Simulation summary

formula, space group, case, method, remark, result, observed
Zn2NCl, P3m1, -, PBE+D3(BJ), doubtful, elastic stiffness c44 4.54 GPa; Poisson's ratio (Voigt–Reuss–Hill average) 0.353, -
Sr2RuSnO6, I4/m, -, HSE, not the ground state, max. atomic spin moment ms 1.211 μ_B, -
zinc-blende AlP, F-43m, -, GGA-PBEsol, -, atomic volume 20.5 A^3/atom, -
Sc2In2AlN5, C2/m, "(100) surface, 18.3-Å-thick slab", GGA-PBE, -, work function φ 4.78 eV, -
Mg2Cu3Zn, R-3m, "neutral Cu vacancy, 24-atom cell, from the pure elements", LDA, doubtful: it includes the strain energy of another functional's geometry, formation enthalpy 1.63 eV, -
Heusler TiRu2Al, Fm-3m, "(110) surface, 8.5-Å-thick slab", GGA-PBEsol, -, density of states within about 0.2 eV of the Fermi energy 0.713 states/eV per atom, -
In2Al2P3As, Pm, -, HSE06@PBE, -, calculated max. energy gap near EF 1.742 eV; calculated ε(lowest unoccupied) − ε(highest occupied) 1.742 eV, -
BaTi2As2O, P4/mmm, "neutral Ti self-interstitial (Ti_i), 24 atoms per supercell", GGA-PBEsol, -, density of states within about 0.4 eV of the Fermi energy 0.688 states/eV per atom, -
InGaSe2, P3m1, "2D slab, 2 monolayers", vdW-DF-C09, -, calculated Eg^dir 1.095 eV, -
Na5Cl3Br2, C2/m, -, GGA-PBEsol, -, heat of formation -1.77 eV/atom, -
HfSeTe, P3m1, "neutral missing Hf atom (VHf) (next to 6 Se), 36 atoms per supercell", PBE+D3(BJ), -, density of states within about 0.4 eV of the Fermi energy 0.405 states/eV per atom, -
Mg4Se3Te, Cm, "(010) surface, 6.5-Å-thick slab", LDA, -, ionisation energy 6.08 eV, -
baddeleyite-type titanium(IV) oxide, P21/c, "(100) surface, 14.1-Å-thick slab", GGA-PBEsol, -, ionisation energy 7.60 eV, "TiO2 (anatase, I41/amd): ionisation energy 7.3 eV (valence band maximum relative to vacuum)"
Li2Ag2Cl3Br, R3m, "(11-20) surface, 7.6-Å-thick slab", revPBE+D3(BJ), doubtful: it includes the strain energy of another functional's geometry, surface energy γ 0.66 J/m², -
bixbyite diindium trioxide, Ia-3, "neutral O self-interstitial (O_i), 40-atom cell, O-rich growth conditions", AM05, doubtful: it includes the strain energy of another functional's geometry, formation enthalpy 1.56 eV, -
Pd2Ni3, C2/m, -, SevenNet-l3i5 (machine-learned potential), without LO-TO splitting, maximum zone-center phonon frequency (no LO-TO splitting) 247 1/cm, -
HfZr3, P-6m2, "(11-20) surface, 6.4-Å-thick slab", GGA-PBE, -, calculated energy gap 0.00 eV, -
AlBN2, P3m1, "(11-20) surface, 10.0-Å-thick slab", r²SCAN, -, electron affinity χ 2.12 eV, -
MoWO6, P4mm, "neutral missing O atom (VO) (next to 1 W), 32 atoms per supercell", GGA-PBEsol, "doubtful: the moment doesn't fit the electron count, so bands are partly filled on this k-mesh", total spin magnetic moment of the cell 0.550 μ_B; max. atomic spin moment ms 0.128 μ_B, -
Al2AsP, Cm, -, GGA-PBEsol, -, average nearest-neighbor distance around As (CN = 4) 2.442 Å; average nearest-neighbor distance around P (CN = 4) 2.386 Å, -
barium carbonate (BaCO3), C2/m, "(100) surface, 13.5-Å-thick slab", GGA-PBE, -, calculated Eg^dir 3.917 eV, -
GaAl2AsSb2, Imm2, "(010) surface, 6.4-Å-thick slab", rSCAN, doubtful: it includes the strain energy of another functional's geometry, surface energy γ 0.72 J/m², -
NbMoTa2S8, Pmmm, -, GGA-PBE, -, heat of formation -0.77 eV/atom, -
WMo3S2Se6, Cm, "Bi substituting for Mo (BiMo) (site 1 of 3), sublattice concentration 1/6", GGA-PBE, "doubtful: the moment doesn't fit the electron count, so bands are partly filled on this k-mesh", total spin magnetic moment of the cell 0.808 μ_B; max. atomic spin moment ms 0.191 μ_B, -